First-principles data

HSE06+D3(BJ) gives the (010) surface of In2GaP2As in Imm2 (8.3 Å film) a calculated smallest direct gap of 1.671 eV.

DFT (PBE) gives a neutral Ta-site vacancy in a sheet of TaMoSe4 (simulation box of 36 atoms) a height between the outermost atoms of 3.477 Å, a mean outward shift of the defect site's first shell of neighbours of -0.259 Å and a largest shift of a host atom of 0.465 Å.